Calculated properties

Within optB88-vdW//rev-vdW-DF2, Mo(CH2CHCHCH2)(CH2CHCCH2) adsorbed on Mo(110) precovered with 8.0 O per nm² (1.12 nm² cell) (remark: the same calculation in rev-vdW-DF2 missed its lab check on clean surfaces; the layer rearranges into a higher form than its reference, and a lower one may exist; it binds differently on the clean surface) is found to have a change in adsorption energy relative to the clean surface (positive = weaker binding) of 2.12 eV.
CH2CH2OH on Ru(0001) precovered with C8H12 (1,5-cyclooctadiene) at 1.3 per nm² (1.59 nm² cell, cod: 1,5-cyclooctadiene) was studied in rev-vdW-DF2 (remark: this method missed its lab check on clean surfaces; the clean surface's cell may differ in width), where its change in adsorption energy relative to the clean surface (positive = weaker binding) equals 0.24 eV.
H2 on Cl-precovered Ir(111) (7.8 Cl/nm²) (periodic surface cell of 1.03 square nanometres) was studied in rev-vdW-DF2 (remark: this method missed its lab check on clean surfaces; the search may have missed a lower arrangement of the layer; it binds differently on the clean surface), where its change in adsorption energy relative to the clean surface (positive = weaker binding) equals -0.16 eV.
Within optB88-vdW//rev-vdW-DF2, Rh(EtCp)(chd) adsorbed on Rh(211) precovered with 7.3 CO per nm² (1.78 nm² cell, chd: 1,3-cyclohexadiene) (remark: the same calculation in rev-vdW-DF2 missed its lab check on clean surfaces; an adsorbate's ring lies on the surface, and has nearly left its metal; it binds differently on the clean surface) is found to have a change in adsorption energy relative to the clean surface (positive = weaker binding) of 0.74 eV.